First-principles data

B interstitial at the (111) twin boundary in MnP-type NiSi (one solute per 1.14 nm² of boundary area) was studied in r2SCAN meta-GGA (remark: not checked against measurements), where its segregation energy of the most favorable segregation site, with respect to an interstitial site in bulk NiSi (negative for binding) equals -1.77 eV.